| Formula | Symmetry | Case | Theory | Remark | Result |
|---|---|---|---|---|---|
| SnMg4SiO8 | P3m1 | - | HSE03 | - | calculated smallest direct gap 4.508 eV |
| Pb3ZrTiRuO9 | Amm2 | - | TASK | - | density of states within about 0.4 eV of the Fermi level 0.112 states/eV per atom; spin polarisation near the Fermi level -92.20 %; largest spin moment on one atom 1.480 μB |
| Pb3Rb2Te5 | C2/m | - | HSE | doubtful: the gap is so narrow that the bands may be inverted | mean electron effective mass 0.21 m_e |
| NbTaC2 | P-6m2 | pressure: 5 GPa | HSE | - | density of states within about 0.2 eV of the Fermi level 0.276 states/eV per atom; mean Fermi velocity 6.931 10⁵ m/s |
| BiCN2F | Cmcm | - | GGA-PBEsol | - | formation energy -0.53 eV/atom |
| Hg2Cd5S7 | I-4m2 | - | GGA-PBEsol | - | volume 24.9 Å³/atom |
| Ta7Co6 | R-3m | +1% uniaxial strain along [0001] | r²SCAN | - | mean transverse strain -0.277 % |
| La2MgSiO6 | R-3 | - | HSE | - | calculated smallest direct gap 5.782 eV; hole mass (harmonic mean over directions) 1.720 m_e |
| PbBa3O4 | Amm2 | - | WC | - | formation energy -2.23 eV/atom |
| MgGaInO4 | R3m | under biaxial strain of +0.8% in the (0001) plane | r²SCAN | - | energy relative to the unstrained cell 1.265 meV/atom; mean in-plane stress, positive in tension 2.321 GPa |
| Pt6WCr | P-6m2 | - | GGA-PBEsol | - | elastic constant C33 426.6 GPa; elastic constant C44 69.17 GPa; largest spin moment on one atom 2.811 μB; Poisson's ratio (Hill average) 0.346; longitudinal speed of sound in a polycrystal 4.570 km/s; transverse speed of sound in a polycrystal 2.216 km/s |
| ScLuP2 | R-3m | - | PBEsol+SOC | - | density of states within about 0.2 eV of the Fermi level 0.130 states/eV per atom |